DFT results

Crystal  Theory  Remark  Reaction energy (each species adsorbed separately) [eV]
elementary step CH3C(CH2)CH2* + * → CH3C(CH)CH2* + H* on Mo(321)  r2SCAN+rVV10//rev-vdW-DF2  not checked against measurements  -0.35